Simulation summary

- monoclinic HfO2(001) hydroxylated to 7.6 bridged OH groups/nm², Cl atom (in AlCl2; bonded to Al, and to Hf of the surface; accepting an H bond from O) of the adsorbed product of the step O-H* + AlCl3 → O-AlCl2* + HCl, coverage 0.95 per nm²: r²SCAN ΔSCF on r²SCAN+rVV10 geometries (remark: not checked against measurements; the product may have lower forms) Cl 2p3/2 XPS chemical shift referenced to the Cl atom bonded to Al in the free AlCl3 molecule -2.65 eV, Cl 2p3/2 CLS in the initial-state approximation, relative to Cl bonded to Al in isolated AlCl3 molecules -1.11 eV, Cl 2p3/2 BE shift due to final-state effects, referenced to Cl bound to Al in AlCl3 vapor -1.54 eV